formula  space group  theory  remark  result
Rb2KGaSb2  Ibam  r2SCAN+rVV10  -  field gradient Vzz (Sb) -26.2 ×10²¹ V/m²; field gradient's asymmetry (Sb) 0.34; quadrupole coupling size (Sb) 344 MHz; highest NQR line (Sb) 101 MHz
ScZrCSe  P63mc  DFT (r2SCAN)  metallic, and in good metals electrons carry most of the heat  bulk over shear modulus 1.37; longitudinal sound speed 6.95 km/s; transverse sound speed 4.23 km/s; mean sound speed 4.67 km/s; Debye temperature 547 K; minimum lattice thermal conductivity 1.3 W/(m K)
BaCaBi  P4/nmm  r2SCAN+rVV10  -  permittivity at 633 nm (ε1) 9.3; permittivity at 633 nm (ε2) 5.3
BaRu4B4  P42/n  DFT (r2SCAN)  -  reflectance (450 nm) 51 %; reflectance (550 nm) 50 %; reflectance (633 nm) 52 %; reflectance (650 nm) 52 %
K2HfBr5Cl  I4mm  r2SCAN+rVV10  -  distance to the next valence band 0.00 eV
Tl3LaSb2Te6  C2/m  r2SCAN+rVV10  -  nearest neighbours (Sb–Te) 3.07 Å; nearest neighbours (La–Te) 3.21 Å; nearest neighbours (Tl–Te) 3.35 Å
CaFeV(P2O7)2  P1  r2SCAN+U  -  energy above hull 27 meV/atom; density 3.09 g/cm³
Fr2FeTe2  Ibam  r2SCAN+rVV10  -  volume 42.9 Å³/atom
ScPd2In2  P-3m1  DFT (r2SCAN)  -  mean Bader basin volume (Sc) 11.5 Å³; mean Bader basin volume (Pd) 22.3 Å³; mean Bader basin volume (In) 21.7 Å³
K2Tl2P2S6  C2/m  r2SCAN+rVV10  -  electron density of states mass 1.4 m_e; effective density of conduction states at 300 K 4.2e+19 per cm³; distance to the next conduction band 0.10 eV; hole mass 1.2 m_e; hole density of states mass 2.7 m_e; effective density of valence states at 300 K 1.1e+20 per cm³
NaLiNpO4  Imma  DFT (r2SCAN)  -  energy above hull 43 meV/atom; cohesive energy 5.31 eV/atom; density 5.88 g/cm³; formation energy with spin-orbit coupling -2.718 eV/atom
W3MoTe4Se4  P3m1  r2SCAN+rVV10  -  theoretical band gap 0.35 eV
Rb3NiO3  C2/m  r2SCAN+U  -  nearest neighbours (Ni–O) 1.83 Å; nearest neighbours (Rb–O) 2.71 Å
LaMgFe2O6  P1  r2SCAN+U shifted to the HSE06 gap  -  theoretical onset above band gap 0.04 eV; onset of direct absorption at 10 per μm 0.74 eV; direct absorption at 589 nm 17 per μm; efficiency of an ideal solar cell 0.5 μm thick by direct absorption 22.3 %
C30H32N2  P-1  r2SCAN+rVV10  -  field gradient Vzz (N) -11.2 ×10²¹ V/m²; field gradient's asymmetry (N) 0.01; quadrupole coupling size (N) 5.52 MHz; highest NQR line (N) 4.15 MHz
Mg2Hg2OF6  Fd-3m  DFT (r2SCAN)  -  mean Bader basin volume (Mg) 4.3 Å³; mean Bader basin volume (Hg) 18.1 Å³; mean Bader basin volume (O) 12.9 Å³; mean Bader basin volume (F) 13.2 Å³
CrMn2Co  Fm-3m  DFT (r2SCAN)  -  interband ε2 (0.5 eV) 25; interband ε2 (0.75 eV) 14; interband ε2 (1 eV) 11; interband ε2 (1.25 eV) 9.3; interband ε2 (1.5 eV) 14; interband ε2 (2 eV) 28
ZrNb2Tc3  P4/mmm  DFT (r2SCAN)  -  resistivity times mean free path along worst axis 14.2 ×10⁻¹⁶ Ω m²
YPt5Al2  I4/mmm  DFT (r2SCAN)  -  mean Bader charge (Y) 1.82 e; mean Bader charge (Pt) -1.26 e; mean Bader charge (Al) 2.24 e
MgGaAl3  P21/m  DFT (r2SCAN)  -  resistivity times mean free path along worst axis 14.1 ×10⁻¹⁶ Ω m²
MnPd3  Fm-3m  DFT (r2SCAN)  -  states at the Fermi level 0.29 per eV per atom
PtI2Cl2  Cmmm  r2SCAN with spin–orbit coupling  -  valence spin splitting 0.00 meV; valence spin splitting coefficient α 0.00 eV Å; conduction spin splitting 0.00 meV; conduction spin splitting coefficient α 0.00 eV Å
CaEu2Al2Ge4  C2/m  DFT (r2SCAN)  -  electrons per atom (filled shells, Eu 5d) 1.8; band centre from the Fermi level (filled shells, Eu 5d) -3.30 eV; electrons per atom (filled shells, Eu 4f) 6.9; band centre from the Fermi level (filled shells, Eu 4f) -0.31 eV; electrons per atom (filled shells, Al 3p) 1.9; band centre from the Fermi level (filled shells, Al 3p) -4.42 eV
orthorhombic RhF6  -  r2SCAN+rVV10  -  net magnetic moment 0.00 μB/atom
ordered Ba0.5Sr0.5Cu5  Pmmm  DFT (r2SCAN)  -  states at the Fermi level per eV per atom of its element (Ba 5d) 0.93; states at the Fermi level per eV per atom of its element (Sr 4d) 0.73; states at the Fermi level per eV per atom of its element (Cu 3d) 0.11
KRuO4  I41/a  DFT (r2SCAN)  -  bulk modulus 26 GPa
Nb6CoRu  Pm-3  DFT (r2SCAN)  -  plasma frequency 3.20 eV; rms Fermi velocity 3.11 ×10⁵ m/s; resistivity times mean free path 16.8 ×10⁻¹⁶ Ω m²
Rb2CeAg2S4  C2/m  r2SCAN+rVV10  -  mean Bader charge (Rb) 0.81 e; mean Bader charge (Ag) 0.31 e; mean Bader charge (Ce) 1.94 e; mean Bader charge (S) -1.04 e
Sc5Ni4Si6  Immm  DFT (r2SCAN)  -  volume 15.2 Å³/atom
VCrIrPt  Pmmm  DFT (r2SCAN)  -  permittivity at 633 nm (ε1) 9.0; permittivity at 633 nm (ε2) 36
ordered InAs0.25P0.75  P-43m  hybrid DFT (HSE06)  -  theoretical band gap 1.15 eV
ScNi4Ag  F-43m  DFT (r2SCAN)  -  net magnetic moment 0.21 μB/atom